Calculated properties

Task: estimate the DFT (r2SCAN) result for an Er dopant on a Si site in hafnon (HfO4Si) (remark: this charge state isn't settled).
Answer: Q_Bader(Er), q = +3 2.11 e, Q_Bader(Er), q = +2 2.12 e and Q_Bader(Er), q = -1 2.08 e